Within GGA-PBEsol, WNi5PtCu5 (space group Cm) is found to have a density of states within about 0.4 eV of the Fermi level of 0.615 states/eV per atom.
trigonal Au₃Ag₄Cu₂Sb₃ (space group P3m1) was studied in GGA-PBEsol (remark: doubtful), where its density of states within about 0.4 eV of the Fermi level equals 0.315 states/eV per atom.